According to r2SCAN, ordered Cd₀.₅Zn₀.₅O in No. 7 has a hole mass (along c) of 0.84 m_e and a hole mass (along b) of 1.3 m_e.
According to r²SCAN+rVV10, C₂₄H₁₈N₄O₆PdS₂ in No. 2 has a hole mass (along [10−1]) of 3.8 m_e.
According to r²SCAN+rVV10, C₁₂H₁₂BiBr₃N₂ in No. 2 has a hole mass (at 9° from [110]) of 3.5 m_e, a hole mass (at 21° from [1−11]) of 5.3 m_e and a hole mass (at 18° from the normal to the ab plane) of 25 m_e.
According to r²SCAN+rVV10, β-rhenium tetrachloride has a hole mass (along b) of 8.2 m_e, a hole mass (along c) of 9.1 m_e and a hole mass (normal to the bc plane) of 33 m_e.
At the r²SCAN+rVV10 level, Eu₂SiSe₄ in No. 11 shows a hole mass (along b) of 22 m_e.
At the r²SCAN+U level, SrCrF5 in C2/c shows a hole mass (along a) of 16 m_e and a hole mass (along b) of 26 m_e.
According to r²SCAN+rVV10, ordered Cs₁.₅Rb₀.₅AuP in No. 6 has a hole mass (at 4° from [10−1]) of 0.90 m_e, a hole mass (along b) of 1.2 m_e and a hole mass (at 2° from [101]) of 3.3 m_e.
According to r²SCAN+rVV10, NaBaYBr6 in P-31c has a hole mass (in the ab plane) of 14 m_e and a hole mass (along c) of 1.8 m_e.
According to r²SCAN+rVV10, C₁₅H₁₇N₃O₃S in No. 2 has a hole mass (at 3° from a) of 0.73 m_e and a hole mass (at 3° from the normal to the ac plane) of 5.2 m_e.
At the r2SCAN level, LiCrSnS₄ in No. 74 shows a hole mass (along a) of 1.1 m_e, a hole mass (along c) of 7.6 m_e and a hole mass (along b) of 19 m_e.
At the r²SCAN+U level, FeAl₂SnO₆ in No. 1 shows a hole mass (at 19° from the normal to the bc plane) of 25 m_e and a hole mass (at 3° from b) of 32 m_e.
According to r²SCAN+U, DyMn2O5 in Pbam has a hole mass (along c) of 4.3 m_e and a hole mass (along a) of 4.3 m_e.
At the r²SCAN+rVV10 level, PtH2Br4 in P-1 shows a hole mass (at 9° from [110]) of 0.87 m_e, a hole mass (at 26° from [1−10]) of 2.1 m_e and a hole mass (at 8° from the normal to the ab plane) of 6.7 m_e.
At the r2SCAN level, Ag₂ZnZr₂F₁₄ in No. 12 shows a hole mass (along b) of 1.8 m_e, a hole mass (at 19° from [10−1]) of 14 m_e and a hole mass (at 19° from [101]) of 34 m_e.
According to r2SCAN, SrCu2S2 in Fddd has a hole mass (along b) of 0.57 m_e, a hole mass (along c) of 0.68 m_e and a hole mass (along a) of 0.70 m_e.
At the r2SCAN level, Cs3NaZn2H8 in P-3m1 shows a hole mass (in the ab plane) of 6.4 m_e and a hole mass (along c) of 0.60 m_e.
According to r²SCAN+U, NiGeTeO₆ in No. 163 has a hole mass (in the ab plane) of 8.1 m_e and a hole mass (along c) of 1.4 m_e.
At the r²SCAN+rVV10 level, Cs₂YbBr₂F₂ in No. 139 shows a hole mass (in the ab plane) of 43 m_e.
At the r²SCAN+U+rVV10 level, CdMnIn2Cl6 in R-3 shows a hole mass (in the ab plane) of 3.8 m_e and a hole mass (along c) of 1.1 m_e.
At the r2SCAN level, Zr₂ON₂ in No. 1 shows a hole mass (at 16° from [1−10]) of 1.5 m_e, a hole mass (at 16° from the normal to the ab plane) of 1.6 m_e and a hole mass (at 4° from [110]) of 4.4 m_e.
At the r²SCAN+U level, iron fluorosulfate in No. 2 shows a hole mass (at 21° from [1−1−1]) of 2.5 m_e, a hole mass (at 10° from [110]) of 5.3 m_e and a hole mass (at 13° from [01−1]) of 15 m_e.
At the r²SCAN+rVV10 level, Cs2AgI5 in Fmmm shows a hole mass (along b) of 0.11 m_e, a hole mass (along c) of 0.73 m_e and a hole mass (along a) of 46 m_e.
According to r²SCAN+rVV10, C₁₄H₁₀N₄ in No. 14 has a hole mass (along b) of 5.4 m_e, a hole mass (at 10° from the normal to the ab plane) of 7.0 m_e and a hole mass (at 10° from a) of 14 m_e.
According to r²SCAN+rVV10, Sr₄AsPBr₂ in No. 10 has a hole mass (along b) of 0.96 m_e, a hole mass (at 10° from [101]) of 4.4 m_e and a hole mass (at 10° from [10−1]) of 8.2 m_e.